Simulation summary

[AM05] AlTi (P-6m2), at 12 GPa (remark: without LO-TO splitting): highest optical phonon frequency at Γ = 399 cm^-1
[HSE06@PBE] SSeW, two-dimensional (2D) nanosheet, in-plane strain: -1.2%, biaxial: calculated direct gap E_g,dir = 2.580 eV
[PBE0@PBE] KLaSn2O6 (P4/mmm), at 7.5 GPa: calculated direct gap E_g,dir = 5.044 eV
[MACE-MPA-0 (machine-learned potential)] CrMoO6 (Amm2), under biaxial strain of +0.75% in the (001) plane: elastic strain energy = 0.543 meV per atom, average in-plane normal stress (+ tensile, − compressive) = 0.748 GPa
[PBEsol] Nb (Fm-3m): DOS near E_F (about ±0.2 eV) = 1.500 states/eV per atom, ⟨v_F⟩ = 5.015 10⁵ m/s
[r2SCAN] MgP2S6Zr, two-dimensional (2D) nanosheet: N(E_F) = 0.440 states/eV per atom
[LDA] Cr2OSe (P-4m2) (remark: not the ground state): atomic volume = 14.7 A^3/atom
[PBEsol] Au3Ag2Sn (C2/m), +2.4% biaxial strain in the (001) plane, other dimensions held (remark: doubtful): elastic strain energy = 17.32 meV per atom
[PBEsol] ordered Ga1.5Al0.5NAs (P-4m2): stiffness matrix element C44 = 65.93 GPa
[PBE] NaAg4Sb2 (R-3m): atomic volume = 23.3 A^3/atom
[PBE] As2AuGaZn (P2/m), same cell size and shape as AgZnGaAs2: average distance from each atom to its closest neighbor = 2.665 angstrom, mean distance d_avg of the 8 nearest atoms from the Au site = 2.810 angstrom
[PBE] SSeSn (Cc), uniaxially strained by +1.6% along [010]: calculated direct gap E_g,dir = 1.683 eV